Simulation summary

Li5 O5 Ta1 (space group C2/c) by r2SCAN -> nearest-neighbour bond length d(Ta–O) 1.86 Å, nearest-neighbour bond length d(Li–O) 1.90 Å
Sn(CH3)2(SCN)2 (space group Pmmn) by r2SCAN+rVV10 -> nearest-neighbour bond length d(C–H) 1.09 Å, nearest-neighbour bond length d(C–N) 1.18 Å, nearest-neighbour bond length d(C–S) 1.60 Å, nearest-neighbour bond length d(Sn–C) 2.11 Å
Ba2GaSiP (space group P21/m) by r2SCAN+rVV10 -> nearest-neighbour bond length d(Ga–P) 2.29 Å, nearest-neighbour bond length d(Ga–Si) 2.50 Å, nearest-neighbour bond length d(Ba–P) 3.07 Å
Cl4 F2 Nb1 Rb2 (space group C2/m) by r2SCAN+rVV10 -> nearest-neighbour bond length d(Nb–F) 1.91 Å, nearest-neighbour bond length d(Nb–Cl) 2.45 Å, nearest-neighbour bond length d(Rb–F) 3.06 Å
Mo2 V1 W1 (space group Fm-3m) by r2SCAN -> nearest-neighbour bond length d(V–Mo) 2.70 Å, nearest-neighbour bond length d(W–Mo) 2.70 Å
Co2 Fe3 O24 P6 Te1 (space group P1) by r2SCAN+U -> nearest-neighbour bond length d(P–O) 1.50 Å, nearest-neighbour bond length d(Fe–O) 1.93 Å, nearest-neighbour bond length d(Te–O) 2.04 Å, nearest-neighbour bond length d(Co–O) 2.08 Å
Ca1 Pt1 Sn1 (space group Pnma) by r2SCAN -> nearest-neighbour bond length d(Pt–Sn) 2.70 Å, nearest-neighbour bond length d(Ca–Pt) 3.05 Å
KUPuCl6 (space group P-31c) by r2SCAN+U -> nearest-neighbour bond length d(U–Cl) 2.78 Å, nearest-neighbour bond length d(Pu–Cl) 2.87 Å, nearest-neighbour bond length d(K–Cl) 3.17 Å
O4 Sb1 Sn1 (space group I41md) by r2SCAN -> nearest-neighbour bond length d(Sb–O) 2.09 Å, nearest-neighbour bond length d(Sn–O) 2.09 Å
In7GeIrO8 (space group F-43m) by r2SCAN -> nearest-neighbour bond length d(Ge–O) 1.78 Å, nearest-neighbour bond length d(In–O) 2.12 Å, nearest-neighbour bond length d(In–Ir) 2.55 Å
Co2 Cu1 Y5 (space group I4/mcm) by r2SCAN -> Co–Co nearest-neighbor distance 2.22 Å, nearest-neighbour bond length d(Y–Co) 2.90 Å, nearest-neighbour bond length d(Y–Cu) 3.11 Å
Cu3Sb (space group Fm-3m) by r2SCAN -> Cu–Cu nearest-neighbor distance 2.67 Å, nearest-neighbour bond length d(Cu–Sb) 2.67 Å
Au1 Cu3 Zn3 (space group P-1) by r2SCAN -> Cu–Cu nearest-neighbor distance 2.53 Å, nearest-neighbour bond length d(Cu–Zn) 2.54 Å, nearest-neighbour bond length d(Au–Zn) 2.63 Å
Ca2 Ni2 Sn1 (space group Immm) by r2SCAN -> Ni–Ni nearest-neighbor distance 2.44 Å, nearest-neighbour bond length d(Ni–Sn) 2.60 Å, nearest-neighbour bond length d(Ca–Ni) 3.02 Å
Al1 Mn1 Sc2 (space group P4/mmm) by r2SCAN -> nearest-neighbour bond length d(Sc–Mn) 2.91 Å, nearest-neighbour bond length d(Sc–Al) 2.95 Å
Mg3 Ni2 Si4 (space group C2/m) by r2SCAN -> nearest-neighbour bond length d(Ni–Si) 2.24 Å, nearest-neighbour bond length d(Mg–Ni) 2.71 Å, nearest-neighbour bond length d(Mg–Si) 2.81 Å
C6H14CuO8 (space group P21/c) by r2SCAN+rVV10 -> nearest-neighbour bond length d(H–O) 0.99 Å, nearest-neighbour bond length d(H–C) 1.09 Å, nearest-neighbour bond length d(C–O) 1.26 Å, nearest-neighbour bond length d(Cu–O) 1.96 Å
Pd8Ge2Te (space group C2/m) by r2SCAN -> nearest-neighbour bond length d(Pd–Ge) 2.45 Å, nearest-neighbour bond length d(Pd–Te) 2.70 Å
Cl1 Te1 Y1 (space group Pmmn) by r2SCAN+rVV10 -> nearest-neighbour bond length d(Y–Cl) 2.66 Å, nearest-neighbour bond length d(Y–Te) 3.04 Å
Ca2 Pt1 Zn2 (space group C2/c) by r2SCAN -> nearest-neighbour bond length d(Pt–Zn) 2.55 Å, nearest-neighbour bond length d(Ca–Zn) 3.05 Å
Mo6 Nb1 Ti1 (space group Amm2) by r2SCAN -> Mo–Mo nearest-neighbor distance 2.73 Å, nearest-neighbour bond length d(Nb–Mo) 2.73 Å, nearest-neighbour bond length d(Ti–Mo) 2.73 Å
Pt8 V1 Zn2 (space group C2/m) by r2SCAN -> nearest-neighbour bond length d(Pt–Zn) 2.66 Å, nearest-neighbour bond length d(V–Pt) 2.70 Å, Pt–Pt nearest-neighbor distance 2.72 Å
Fe1 K1 Ni1 O8 P2 (space group P21/c) by r2SCAN+U -> nearest-neighbour bond length d(P–O) 1.52 Å, nearest-neighbour bond length d(Fe–O) 1.91 Å, nearest-neighbour bond length d(Ni–O) 2.02 Å, nearest-neighbour bond length d(K–O) 2.74 Å
Ba2 Eu1 Ir1 O6 (space group C2/m) by r2SCAN -> nearest-neighbour bond length d(Ir–O) 1.95 Å, nearest-neighbour bond length d(Eu–O) 2.27 Å, nearest-neighbour bond length d(Ba–O) 2.88 Å